{"compound": "GeTiV", "space_group": "I4/mmm", "system": "strained +6.75% in shear between [100] and [001]", "method": "DFT (r2SCAN)", "mean density of states in a window of roughly ±0.2 eV centred on EF [states/eV per atom]": 0.540, "strain energy per atom [meV atom⁻¹]": 18.84, "τ_shear [GPa]": 5.905}